compound, system, functional, remark, "Ga 1s binding energy shift without final-state effects, relative to the Ga average in the defect-free film [eV]", "initial-state contribution to the Ga 1s binding energy shift, referenced to the same atom with no defect present [eV]"
non-crystalline Ga2O3, "Ga atom (bonded to 4 O; 3.53 Å from the defect) at an O vacancy (charge +2; the missing O was bonded to 3 Ga; nearest metals Ga at 2.4 Å, Ga at 2.4 Å, Ga at 3.0 Å, Ga at 3.2 Å and Ga at 3.5 Å)", DFT (r2SCAN), "not checked against measurements; a learned potential made the glass; includes a lasting rearrangement of the glass; without the cell's charged background, about 0.2 eV higher per unit of positive charge; with the core hole its sign may differ", 0.17, 0.22
"InGaZnO4 (amorphous, quench rate = 3 K/ps)", "Ga atom (bonded to 5 O; 2.67 Å from the defect) at an O vacancy (charge 0; the missing O was bonded to 1 In, 1 Ga and 2 Zn; nearest metals Zn at 1.4 Å, Zn at 1.7 Å, In at 2.3 Å, Ga at 2.7 Å and Ga at 3.1 Å)", DFT (r2SCAN), not checked against measurements; a learned potential made the glass; includes a lasting rearrangement of the glass; with the core hole its sign may differ, 0.58, 0.35
amorphous oxide with a metal composition of In:Ga:Zn = 1:2:1, "Ga atom (bonded to 4 O; to 5 O without the defect; 2.76 Å from the defect) at interstitial H (charge +1; as a hydroxyl; nearest metals Ga at 2.4 Å, Ga at 2.4 Å, Ga at 2.7 Å, Ga at 2.8 Å and Ga at 3.2 Å)", DFT (r2SCAN), "not checked against measurements; a learned potential made the glass; includes a lasting rearrangement of the glass; without the cell's charged background, about 0.2 eV higher per unit of positive charge; with the core hole its sign may differ", -0.23, -0.03
a-GaZnO (Ga:Zn = 2:1), "Ga atom (neighbours O at 1.87, 1.87, 1.98 and 2.12 Å; H at 1.73 Å; nearest metal Zn at 3.02 Å; 1.63 Å from the defect) at an O vacancy holding two H (charge +2; as one H on metal and a hydroxyl; the missing O was bonded to 3 Ga; nearest metals Ga at 1.6 Å, Ga at 2.0 Å, Ga at 2.3 Å, Zn at 3.1 Å and Ga at 3.2 Å)", DFT (r2SCAN), "not checked against measurements; a learned potential made the glass; without the cell's charged background, about 0.2 eV higher per unit of positive charge; with the core hole its sign may differ", 0.97, 1.17